DFT results

1. CuGaF4 in P-43m, no. 215, pressure: 4 GPa: rev-vdW-DF2 calculated band gap 0.00 eV
2. Co3Cu in P-6m2, no. 187, +1.6% biaxial (0001) strain at constant perpendicular cell length: rSCAN calculated band gap 0.00 eV
3. wurtzite-derived ZnSiN2, shear strain of +1.5% between the [001] and [100] directions: HSE calculated band gap 4.82 eV
4. PdAu5Ag4 in Cmmm, no. 65: WC calculated band gap 0.00 eV
5. PdNiInSn in P4mm, no. 99, -2.4% [001] uniaxial strain: HSE calculated band gap 0.00 eV
6. CuV2O6 in P-1, no. 2: HISS calculated band gap 4.38 eV
7. Ni3N in P6_322, no. 182, -3% strain along the [11-20] axis, no transverse cell relaxation: r²SCAN calculated band gap 0.00 eV
8. Ni8CuAg in P4/m, no. 83: HSE calculated band gap 0.00 eV
9. BaPdS2 in Cmcm, no. 63, -3% (001) biaxial strain: rSCAN calculated band gap 0.81 eV
10. ordered HfZrCSe0.5S0.5 in P-6m2, no. 187, ordered P-6m2 structure with 32% unlike-atom pairs: rSCAN calculated band gap 0.00 eV
11. GeBr2 in P6_3mc, no. 186: r2SCAN+rVV10 calculated band gap 2.41 eV
12. C6H10Cl4N4Pt in P-1, no. 2, pressure: 0.5 GPa: HSE06+D3 calculated band gap 3.87 eV
13. PtSCl2 in P-1, no. 2, -1.2% (100) biaxial strain: TASK calculated band gap 2.34 eV
14. ordered Sn0.75Ge0.25Te in R3m, no. 160: WC (remark: doubtful: the gap is so narrow that the bands may be crossed or inverted) calculated band gap 0.08 eV
15. RbRhS2 in R3m: r²SCAN calculated band gap 1.33 eV
16. B4 MgSe, -2.25% strain along the [11-20] axis, no transverse cell relaxation: GLLB-SC calculated band gap 5.11 eV; vs observed: unstrained MgSe (zinc blende, F-43m): band gap = 4.05 eV (300 K)